We ran r2SCAN meta-GGA on orthorhombic Ti3Nb3C2 in Pmm2 and found that its density of states within about 0.4 eV of the Fermi energy is 0.667 states/eV per atom and its formation energy referenced to the Pmmn phases of Nb3C and Ti3C is 10.42 meV atom⁻¹.
We ran DFT-LDA on Al on the Mg site in tetragonal Mg2In9Sn in P4/mmm (substitution level 1/4) (remark: doubtful: it includes the strain energy of another functional's geometry) and found that its substitutional energy is 0.68 eV.
When hexagonal Sc6RuP2 in P-62m is calculated with r2SCAN+rVV10+SOC, the ΔH_f is -0.93 eV/atom.
We ran HSE12 on a (010) surface slab of SrSn2Se3 (film thickness ~11 Å, plane indexed on the ordered lattice) and found that its computed lowest direct bandgap is 1.547 eV.
We ran HSE06 hybrid DFT on a neutral missing Te atom (site 5 of 6) in a sheet of Bi5SbSe3Te6 (simulation box of 30 atoms) and found that its thickness between the outermost atoms is 7.402 Å, its average outward displacement of the defect's nearest neighbors is -0.151 Å and its largest displacement magnitude among host-lattice atoms is 0.441 Å.
When a neutral missing Pt atom (site 1 of 4) in tetragonal Ta2Pt9Ag in P4/mmm (simulation box of 24 atoms) is calculated with GGA-PBEsol, the density of states within about 0.4 eV of the Fermi energy is 0.469 states/eV per atom.
When monoclinic Ti2Nb4Mo8AlAg in C2/m is calculated with GGA-PBEsol, the compression modulus is 209 GPa.
We ran r2SCAN meta-GGA on the (110) surface of Ni3Fe in P4/mmm (5.2 Å film) and found that its net spin moment is 1.31 μB per atom.